Computed values

YAg2Sn in Pmmn, No. 59
functional: DFT (r2SCAN)
5p orbital population per Sn atom (occupied states): 3.3
Sn 5p-band center vs. EF (occupied states): -2.70 eV

MgRu2Ge in Cmcm
functional: DFT (r2SCAN)
hyperbolic spectral bandwidth Δ(ħω): 0.00 eV
mean imaginary part of the interband dielectric function from 800 to 2500 nm: 31

ZnMn4F10 in R-3m, No. 166
functional: r2SCAN+U
nearest-neighbour Zn–F distance: 2.10 Å
nearest-neighbour Mn–F distance: 2.19 Å

Mn3Ni12Si in P4/mmm, No. 123
functional: DFT (r2SCAN)
bulk modulus: 197 GPa

NaEuRhH6 in F-43m, No. 216
functional: DFT (r2SCAN)
mean atomic volume: 10.9 A^3/atom

Y8C3OS4 in R-3m
functional: DFT (r2SCAN)
ħω_p: 3.82 eV
r.m.s. Fermi speed: 7.12 ×10⁵ m/s
bulk resistivity × electron mean free path: 24.2 ×10⁻¹⁶ Ω m²
lowest Drude plasma frequency: 3.72 eV
ħω_p (max): 3.87 eV
ρλ product along the best axis: 23.9 ×10⁻¹⁶ Ω m²

NbV5Ir2 in P-4m2, No. 115
functional: DFT (r2SCAN)
free-carrier plasma energy without interband screening: 3.94 eV
lowest plasmon energy: 10.56 eV
localized surface plasmon resonance quality factor −ε1/ε2 at 633 nm: 0.12
solar absorptivity of the opaque material: 34 %
visible light transmission (VLT) through a 10 nm film: 11 %
hyperbolic spectral bandwidth Δ(ħω): 0.00 eV

Ag4In2Al in Cm, No. 8
functional: DFT (r2SCAN)
electronic DOS at the Fermi energy: 0.29 per eV per atom